Simulation summary

ωB97M-V/SMD//B3LYP-D4 run on the second transition state in the aqueous cleavage of the Ge-O bond of Ge(OH)3-OGe(OH)3 (a cluster model of GeO2) by acid hydrolysis with H3O⁺, 4 further explicit waters, etchant at 1 mol/L, associative path; at this point: H transfer finished: Ge-O Wiberg bond order (bond to the leaving group) = 0.49, intrinsic atomic orbital charge on the central Ge = 1.74 e, intrinsic atomic orbital charge on the leaving O = -0.85 e
ωB97M-V/SMD//B3LYP-D4 run on first transition state in the aqueous cleavage of the Ge-O bond of Ge(GeH3)3-OGeH3 (a cluster model of germanium's native oxide) by HF with H3O⁺, 3 further explicit waters, etchant at 1 mol/L, its parts already together, associative path; at this point: Ge-F forms and H transfer finished: Ge-O Wiberg bond order (bond to the leaving group) = 0.40, intrinsic atomic orbital charge on the central Ge = 0.40 e, intrinsic atomic orbital charge on the leaving O = -0.79 e, Ge-F Wiberg bond order (forming bond) = 0.22
ωB97M-V/SMD//B3LYP-D4 run on second intermediate in the aqueous cleavage of the Ge-O bond of GeF3-OSi(OH)3 (a cluster model of a silicate of Ge) by OH⁻, 3 further explicit waters, etchant at 1 mol/L, associative path; at this point: adduct finished: Ge-O Wiberg bond order (bond to the leaving group) = 0.70, intrinsic atomic orbital charge on the central Ge = 1.86 e, intrinsic atomic orbital charge on the leaving O = -0.99 e
ωB97M-V/SMD//B3LYP-D4 run on the second transition state in the aqueous cleavage of the Ge-O bond of Ge(OGeH3)2(OH)-OGeH3 (a cluster model of GeO2) by OH⁻, 3 further explicit waters, etchant at 1 mol/L, associative path; at this point: Ge-O breaks finished: Ge-O Wiberg bond order (bond to the leaving group) = 0.15, intrinsic atomic orbital charge on the central Ge = 1.71 e, intrinsic atomic orbital charge on the leaving O = -0.96 e
ωB97M-V/SMD//B3LYP-D4 run on second transition state in the aqueous cleavage of the Ge-O bond of Ge(GeH3)2(OH)-OGeH3 (a cluster model of germanium's native oxide) by HF, 3 further explicit waters, etchant at 1 mol/L, associative path; at this point: Ge-O breaks finished: Ge-O Wiberg bond order (bond to the leaving group) = 0.13, intrinsic atomic orbital charge on the central Ge = 0.94 e, intrinsic atomic orbital charge on the leaving O = -0.82 e
ωB97M-V/SMD//B3LYP-D4 run on the intermediate in the aqueous cleavage of the Ge-O bond of Ge(OH)3-OSiH3 (a cluster model of SiGe's oxide) by HF2⁻, 4 further explicit waters, etchant at 1 mol/L, associative path; at this point: adduct finished: Ge-O Wiberg bond order (bond to the leaving group) = 0.55, intrinsic atomic orbital charge on the central Ge = 1.75 e, intrinsic atomic orbital charge on the leaving O = -1.00 e, Ge-F Wiberg bond order (new bond) = 0.44
ωB97M-V/SMD//B3LYP-D4 run on first transition state in the aqueous cleavage of the Ge-O bond of Ge(OH)3-OSiH3 (a cluster model of SiGe's oxide) by HF, 6 further explicit waters, etchant at 1 mol/L, associative path; at this point: Ge-F forms finished: Ge-O Wiberg bond order (bond to the leaving group) = 0.71, intrinsic atomic orbital charge on the central Ge = 1.76 e, intrinsic atomic orbital charge on the leaving O = -0.99 e, Ge-F Wiberg bond order (forming bond) = 0.12
ωB97M-V/SMD//B3LYP-D4 run on third intermediate in the aqueous cleavage of the Ge-O bond of Ge(OH)2F-OSiH3 (a cluster model of SiGe's oxide) by OH⁻, 3 further explicit waters, etchant at 1 mol/L, associative path; at this point: adduct finished: Ge-O Wiberg bond order (bond to the leaving group) = 0.56, intrinsic atomic orbital charge on the central Ge = 1.75 e, intrinsic atomic orbital charge on the leaving O = -1.00 e
ωB97M-V/SMD//B3LYP-D4 run on the second transition state in the aqueous cleavage of the Ge-O bond of Ge(OH)3-OSiH3 (a cluster model of SiGe's oxide) by acid hydrolysis with H3O⁺, 6 further explicit waters, etchant at 1 mol/L, associative path; at this point: 2 H transfers finished: Ge-O Wiberg bond order (bond to the leaving group) = 0.47, intrinsic atomic orbital charge on the central Ge = 1.74 e, intrinsic atomic orbital charge on the leaving O = -0.88 e
ωB97M-V/SMD//B3LYP-D4 run on first transition state in the aqueous cleavage of the Ge-O bond of Ge(OH)3-OSiH3 (a cluster model of SiGe's oxide) by F⁻, 1 further explicit water, etchant at 1 mol/L, associative path; at this point: Ge-F forms finished: Ge-O Wiberg bond order (bond to the leaving group) = 0.71, intrinsic atomic orbital charge on the central Ge = 1.76 e, intrinsic atomic orbital charge on the leaving O = -0.99 e, Ge-F Wiberg bond order (forming bond) = 0.11
ωB97M-V/SMD//B3LYP-D4 run on first transition state for Ge–O bond cleavage in Ge(OH)3-OGe(OH)3 (GeO2 cluster model) by HF in water, 2 further explicit waters, etchant at 1 mol/L, associative path; at this point: Ge-F forms and H transfer finished: Ge-O Wiberg bond order (bond to the leaving group) = 0.72, intrinsic atomic orbital charge on the central Ge = 1.77 e, intrinsic atomic orbital charge on the leaving O = -0.93 e, Ge-F Wiberg bond order (forming bond) = 0.17